Task: estimate the PBE0-D3(BJ) result for the gas-phase reaction Sn(iPr)(NMe2)3 + HF → SnF(NMe2)3 + C3H8 (remark: not checked against measurements).
Answer: enthalpy of reaction at 298 K -81.5 kJ mol⁻¹ and reaction entropy ΔS_r (298 K, 1 bar) 34 J/(mol K)

Q: What does optB88-vdW//PBE0-D3(BJ) give for the gas-phase reaction AlH(CH3)Cl → AlH(CH3) + Cl (remark: not checked against measurements)?
A: The enthalpy of reaction at 298 K is 488.8 kJ mol⁻¹.

Task: estimate the CCSD(T)//ωB97X-D3(BJ) result for the protonolysis reaction TaCl₅(g) + HCOOH(g) → Ta(HCOO)Cl₄(g) + HCl(g) (remark: the same calculation in ωB97M-V missed its lab check on transition metals' reaction enthalpies).
Answer: ΔH_rxn at 298 K -33.4 kJ mol⁻¹

Q: What does r2SCAN-D4//ωB97X-D3(BJ) give for the exchange reaction ZrF₄(g) + Zn(C₂H₅)₂(g) → Zr(C₂H₅)F₃(g) + Zn(C₂H₅)F(g) (remark: not checked against measurements)?
A: The ΔH_rxn at 298 K is 101.9 kJ mol⁻¹.